Simulation summary

the Σ17 (530)[001] symmetric tilt grain boundary in bcc Nb was studied in DFT-r2SCAN, where its shortest Nb-Nb distance equals 2.57 Å.